crystal & space group & method & Eb (Wannier-Mott) [eV] & exciton radius in the hydrogenic Wannier-Mott model [Å] \\
\hline
rhombohedral Al₃Mg₃N₅ & R3m & the Wannier-Mott model (on r2SCAN's masses and permittivity) & 0.146 & 11.1 \\
hexagonal Mg₃N₅Y₃ & P6₃/mmc & the Wannier-Mott model (on r2SCAN's masses and permittivity) & 0.091 & 11.6 \\